Computed values

Q: What does HSE06 give for Pd₂AgZn (Fm3̄m)?
A: The density of electronic states g(E) within roughly 0.2 eV on either side of the Fermi level is 0.136 states/eV per atom.

Q: What does PBEsol give for MoNi2Al3 (P4/mmm)?
A: The resistivity–mean free path product in the basal plane is 12.43 10⁻¹⁶ Ω m², the ρλ along the c-axis is 14.74 10⁻¹⁶ Ω m², the VRH Poisson's ratio is 0.318, the polycrystalline longitudinal elastic wave velocity vl is 6.615 km/s, the transverse elastic wave velocity in the polycrystal is 3.420 km/s and the θD from the mean sound velocity is 487.4 K.